Computed values

tetragonal intermetallic Zr4CoPd [P4/mcc]; r2SCAN+rVV10; N(E) within ~0.4 eV of EF 1.045 states/eV per atom
monoclinic Sn5S6 (tin sulfide) [C2/m]; r2SCAN meta-GGA; computed lowest direct bandgap 0.634 eV